| Formula | Symmetry | System | Method | Remark | Result |
|---|---|---|---|---|---|
| CaZnF4 | Cmmm | (010) surface, 14.1 Å film | vdW-DF-cx | - | ionisation energy 8.0 eV |
| NaO3Cl | P-1 | Br substituting for Cl, 1 in 6 | GGA-PBEsol | - | a 4.177 Å; unit-cell parameter b 5.423 Å; unit-cell parameter c 6.489 Å; avg. dopant–NN distance (3 neighbors) 1.676 Å; atomic volume change ΔΩ/Ω_0 1.517 % |
| MoP | P-6m2, No. 187 | (11-20)-oriented surface, 4.9 Å film | r2SCAN+SOC | - | work function 4.8 eV |
| hcp Sc | P63/mmc, No. 194 | - | GGA-PBEsol | - | near-Fermi-level density of states (DOS, window half-width ≈ 0.4 eV) 1.699 states/eV per atom |
| Ge2Sn | P-3m1, No. 164 | (11-20)-oriented surface, 6.4 Å film, hydrogen-capped | GGA-PBE | - | distance between the slab's top and bottom atomic planes, not counting H 4.319 Å; shortest distance between non-H atoms 2.474 Å |
| ordered MoSe0.5Te1.5 | P21/m, No. 11 | two-dimensional crystal, 1 layer | LDA | - | cleavage energy 0.2 J/m2 |
| Si2TiW | Imm2, No. 44 | - | GGA-PBE | doubtful: it includes the strain energy of another functional's geometry | formation energy per atom -0.3 eV/atom |
| ordered Zr0.5Ti0.5C | P4/mmm, No. 123 | neutral carbon monovacancy (next to 4 Ti and 2 Zr), 32-atom cell, from the pure elements | r²SCAN | doubtful: it includes the strain energy of another functional's geometry | formation enthalpy 0.8 eV |